Computed values

| crystal | space group | system | functional | remark | result |
|---|---|---|---|---|---|
| CHOH(ads) → HCO(ads) + H(ads) on the W(110) surface | - | - | harmonic transition-state theory on optB88-vdW//rev-vdW-DF2 | the same calculation in rev-vdW-DF2 missed its lab check on barriers | log10 k_fwd (s⁻¹) at 200 °C 7.7; log10 k_fwd (s⁻¹) at 300 °C 8.6; log10 k_fwd (s⁻¹) at 400 °C 9.3; log10 k_b (s⁻¹ per site, unit coverages) at 300 °C -5.2 |
| hydroxylated m-ZrO2(-111) (4.5 bridging OH nm⁻²) | - | reaction O-H* + Zr(NEtMe)4 → O-Zr(NEtMe)3* + HNEtMe (first ligand exchange), 1.33 nm² cell | transition-state theory on r2SCAN+rVV10 | this method missed its lab check on barriers; crowded by its periodic images | log₁₀ of the first-order rate constant for reaction from the adsorbed state, in s⁻¹, at 100 °C 9.9; log₁₀ of the first-order rate constant for reaction from the adsorbed state, in s⁻¹, at 200 °C 10.6; log₁₀ of the first-order rate constant for reaction from the adsorbed state, in s⁻¹, at 300 °C 11.0; log₁₀ of the first-order rate constant for reaction from the adsorbed state, in s⁻¹, at 400 °C 11.3 |
| monoclinic HfO2 | P21/c | interstitial Zr, in the lowest form on its migration path | DFT (PBEsol) | a rival form or path lies close; not checked against measurements | charge-state +4 relaxation volume, Fermi level pinned to the valence band edge 18.0 Å^3; relaxation volume in charge state +4 with the Fermi level at the conduction band minimum 24.0 Å^3 |
| Co_3 cluster on 1L-WSe2 | - | lowest form found, unreacted with the surface | DFT (PBEsol) | the same calculation in r2SCAN+rVV10 missed its lab check; an atom lies within the surface; rests on an intact structure that is metastable against reacting with the surface | E_(N−1) + E_1 − E_N (adsorbed clusters and isolated adatom) 0.19 eV |
| Mo self-diffusion along the Σ17 (530)[001] symmetric tilt grain boundary in bcc Mo | - | - | DFT (r2SCAN) | this method missed its lab check; may depend on the cell's width | energy barrier for migration of molybdenum self-interstitials parallel to [3-50] 1.33 eV |
| alpha-quartz SiO2 | P3221 | P on O's site, net spin 0 μB at charge +3 and 1 μB at charge +2 | DD-r2SCAN | it has rearranged away from the named sites; one charge is never the lowest (negative U); a lower electronic state was found; an unsure charge correction; such values missed their lab check | reorganization energy in charge state +3, from the optimized geometry of charge state +2 2.15 eV; reorganization energy in charge state +2, from the optimized geometry of charge state +3 2.91 eV |
| Ge(111), with one H on each top Ge atom | - | etch step (*Ge)3GeH + HBr(g) → (*Ge)3GeBr + H2(g) (HBr replacing H), 1.25 nm² cell | rev-vdW-DF2//r2SCAN+rVV10 | not checked against measurements | initial-state adsorption energy E_ad (negative for binding) -0.16 eV; energy of the separated products relative to the separated reactants -0.98 eV; energy change on forming the adsorbed products from the separated reactants -1.03 eV; desorption energy of the gas-phase product 0.05 eV |
| Ni on the Ru site at the Σ3 (112)[1-10] symmetric tilt grain boundary of CsCl-type RuAl | - | 4.59 solute atoms per nm² | LAK + Landauer transport | the same calculation in r2SCAN missed its lab check on pure metals' clean boundaries; the solute hardly binds there; the solute's site lies off the boundary plane; the solute changed the boundary's structure; may not be converged | increase in resistance-area product over the clean boundary 0.449 fΩ m²; Sharvin-corrected specific resistance 1.15 fΩ m²; R̄ 61.0 %; conductance per area from the Landauer formula 0.5325 ×10¹⁵ S/m² |
| non-polar orthorhombic (Pbcn) HfO2 with Y on 6.25% of the cation sites and compensating vacancies on 1.56% of the O sites | - | stress-free, one quasi-random Hf30Y2O63 cell | r2SCAN+rVV10 | - | ECN(Y) 5.4; mean bond length at Y sites 2.224 Å; ECN(Hf) 5.7; mean bond length at Hf sites 2.078 Å; ECN(O) 2.9; mean bond length at O sites 2.084 Å |
| diffusion of the Mo self-interstitial along the coincidence interface of tetragonal MoSi2(110) with Ti(0001) | - | matched at 4:9 surface cells, rotated by 0.1°, Ti strained by 2.8% and 2.5% | DFT (r2SCAN) | this method missed its lab check; an idealized interface; metastable, as the host can rebuild around the defect | migration energy along [-111] 0.80 eV; in-plane diffusion barrier normal to [-111] 0.80 eV; excess migration barrier over bulk for the easiest direction -0.58 eV; migration barrier in the easiest direction minus the bulk's, plus the segregation energy -6.20 eV |
| O-site N dopant in a-InGaZnO4 | - | at an O site originally bonded to Zn at 1.97 Å, Ga at 2.01 Å, In at 2.11 Å, In at 2.54 Å | hybrid DFT (HSE06) | a learned potential made the glass; not checked against measurements, and a related check on crystals missed; one site in one model | trap level E_t − E_v (-/+) 1.63 eV |
| detachment of CH3 from surface-bound Al(CH3), with both CH3 and Al staying adsorbed, on Al/Ni-terminated NiAl(110) | - | - | rev-vdW-DF2 | this method missed its lab check | E_a from the adsorbed reactant 1.47 eV |
| C2H5(ads) → CH3(ads) + CH2(ads) on Ni(111) | - | - | optB88-vdW//rev-vdW-DF2 | not checked against measurements | reaction energy at infinite separation of the adsorbed species 0.13 eV |
| GaN | P63mc | wurtzite structure, under a constant hydrostatic pressure of 4 GPa, in tension along [2-1-10], other stresses relaxed, stress and strain counted from the hydrostatic state | DFT (r2SCAN) | - | dilatation at 1% applied strain in tension 0.5 %; dilatation at 2.5% applied strain in tension 1.1 %; dilatation at 5% applied strain in tension 2.2 %; dilatation at 7.5% applied strain in tension 3.2 %; dilatation at 10% applied strain in tension 4.0 %; dilatation at 12.5% applied strain in tension 4.7 % |
| gas-phase silylation Pt(CH3)3Cp + SiH4 → Pt(SiH3)(CH3)3 + CpH | - | - | r2SCAN-D4//ωB97X-D3(BJ) | not checked against measurements; a species has a lower, rearranged form | reaction enthalpy ΔH_r (298 K) 71.4 kJ mol⁻¹ |
| excess Hf atom in non-crystalline TiN | - | relaxed from the largest voids, mean over sites | DFT (r2SCAN) | a learned potential made the glass | QTAIM charge of Hf at the equilibrium position 1.88 e; V_B(Hf), relaxed site 12.0 Å^3; μ(Hf) at the equilibrium site 0.0 Bohr magnetons; relaxed NN distance around Hf 2.07 Å |
| single Ru atom adsorbed on a pseudomorphic Pt single layer on Ru(0001) | - | - | DFT (PBEsol) | not checked against measurements; the added element's arrangement is assumed | minimum activation energy for surface diffusion by hopping 0.154 eV |
| an isolated pair of neutral Ca and Pt atoms | - | lowest electronic state found, relative to the separate atoms | scalar-relativistic CCSD(T) | not checked against measurements; lacks spin-orbit coupling, which matters here | interaction energy at a separation of 1.6 Å 6.120 eV; interaction energy at a separation of 1.8 Å 0.106 eV; interaction energy at a separation of 2 Å -2.304 eV |
| V_O defect in amorphous In-Ga-Zn oxide, In/Ga/Zn = 2/1/3 | - | 162-atom sample no. 4 | HSE06 (relaxed in HSE06) + transition-state theory with r2SCAN prefactors | a learned potential made the glass; not checked against measurements; corrected for the glass's own relaxation | activation energy of the defect's diffusivity at charge +2, 100 to 400 °C 1.60 eV; log₁₀(D₀ / cm² s⁻¹) for charge state +2, 100–400 °C -0.8 |
| amorphous Al2O3 with 7.2 OH per nm² | - | reaction O-H* + HfCp2Me2 → O-Hf(C5H5)Me2* + CpH (HfCp2Me2 = bis(cyclopentadienyl)dimethylhafnium), 1.11 nm² cell | HSE06-D3(BJ)//r2SCAN+rVV10 | r2SCAN+rVV10 missed its lab check on barriers; a lower path may exist; one patch of a glass that a learned potential made; the slab has a lower form | saddle-point energy relative to the isolated reactants -0.27 eV |
| O vacancy near the interface of amorphous SiO2 on single-layer MoS2 | - | 1.8 Å into the amorphous SiO2 from interface 1, at a site bonded to 2 Si | HISS | one site in one model; a metastable level in HSE06; includes a wider rearrangement of the stack; not converged with the cell's size; the same calculation in HSE06 missed its lab check | E(+2/+1) − E_v, 1L-MoS2 1.18 eV |
| the gas-phase reaction Al(CH3CH(CH2)CH3)2Br → Al(CH3CH(CH2)CH3)Br + CH3CH(CH2)CH3 | - | - | a collision-limit estimate on ωB97M(2)//PBE0-D3(BJ) with Lindemann falloff | not checked against measurements | log10 of the upper-bound first-order rate constant (s⁻¹) at 300 °C under 100 Pa of N2 -9.7 |
| parallel bilayer WS2 on the sliding pathway with initial state AbA BcB and final state AbA CaC | - | sites lettered from the bottom, anions in capitals | DFT-LDA | not checked against measurements | second-order 2D elastic constant C11 of a single sheet 158.4 N/m; second-order 2D elastic constant C12 of a single sheet 32.1 N/m |
| carbon-bridged OSG (SiCOH) with bridging CH2:O = 1:3 (model Si32C16O48H32) | - | reaction Si-C + NH3 → Si-NH2 + H-C of one molecule with one Si-C bond, at one 1.86 Å bond picked for a low transition state, with the attacked Si bonded to 2 O and 2 C, and the leaving C to 2 H and 2 Si at angles of 105°, 106° and 126° to the bond, in the product | r2SCAN+rVV10 | the glass is a bond-switching model | distance of the departing carbon atom from the attacked silicon atom 3.47 Å; r(Si_attacked–N_molecule) 1.71 Å; internuclear distance r from the transferred H to the N of the attacking molecule 2.56 Å; C(leaving)–H(transferred) distance 1.09 Å |
| hexagonal La2O3 | P-3m1 | C on La's site, charge +3, spin 1, about C1 symmetry, nucleus: La with 7 O at 2.32 to 2.70 Å, 2.7 Å from the atom with the most spin | DD-PBE0 on HSE06 geometries | a lower, rearranged state exists; not fully relaxed; the isotropic part lacks core polarization | ¹³⁹La Fermi contact hyperfine coupling -5.44 MHz; anisotropic ¹³⁹La hyperfine coupling constant b (A∥ = a + 2b) 13.7 MHz |
| bare Si(100), with buckled dimers (p(2×2)) | - | surface Si atom (bonded to 3 Si, and to Ga of the adsorbate; 0.1 Å below the adsorbate-free surface's top heavy atom) beside intact adsorbed GaMe3, coverage 0.85 per nm² | r2SCAN ΔSCF on r2SCAN+rVV10 geometries | its lab check passed, but had no case like this; at best metastable, as a reacted form is lower | Si 2p3/2 core ionization energy (relative to the vacuum level of the surface with no adsorbate, calibrated using one experimental peak) 103.64 eV; Si 2p3/2 chemical shift referenced to the substrate's own Si 2p3/2 line -0.61 eV; Si 2p3/2 CLS in the initial-state approximation, relative to the substrate peak -0.55 eV; final-state (screening) contribution to the Si 2p3/2 binding energy shift from the substrate line -0.06 eV |
| gaseous MoCl4(OH)⁺ | - | singlet, cation of: tetrachloro(hydroxo)molybdenum | ωB97X-D3(BJ) | - | largest chlorine–molybdenum–oxygen bond angle 164 ° |
| CF3C(O)2CC(CF3)O(ads) → CF3C(O)CC(CF3)O(ads) + O(ads) on the Rh(211) surface | - | - | r2SCAN+rVV10//rev-vdW-DF2 | not checked against measurements; the slab's lower magnetic state isn't used | reaction energy at infinite separation of the adsorbed species -0.63 eV |
| tetragonal (P42/nmc) HfO2 with Al on 6.25% of the cation sites and compensating vacancies on 1.56% of the O sites, with the dopants filling adjacent cation planes in turn, normal to the polar phase's b axis | - | stress-free, Hf30Al2O63 cell | DFT (PBEsol) | not checked against measurements | pseudocubic lattice parameter, shortest axis 5.043 Å; second-longest pseudocubic lattice parameter 5.050 Å; maximum pseudocubic lattice parameter 5.152 Å |
| amorphous TiO2 surface with an OH density of 4.1 nm⁻² | - | butylphosphonic acid adsorbed, 1.46 nm² cell | HSE06-D3(BJ)//r2SCAN+rVV10 | not checked against measurements; one patch of a glass that a learned potential made | E_ads of the molecule (negative = bound) -2.33 eV |
| amorphous indium zinc oxide (In:Zn = 5:1 in atomic ratio) with interstitial hydrogen | - | charge +1, as a hydroxyl whose O is bonded to In at 2.16 Å, In at 2.17 Å, with the next O 1.64 Å from H | DFT (r2SCAN) | a learned potential made the glass; this method's wavenumbers just missed their lab check | O-H stretching frequency in the harmonic approximation 3006 cm-1; interatomic distance of the O–H bond 1.001 Å; Bader charge of H 0.62 e |
| gaseous RhBr | - | - | PBE0-D3(BJ) | spin-orbit coupling is treated only roughly | Rh-Br bond length (central atom to ligand) 2.385 Å; IAO atomic charge at the Rh centre 0.51 e; Bader charge of the central Rh atom 0.49 e |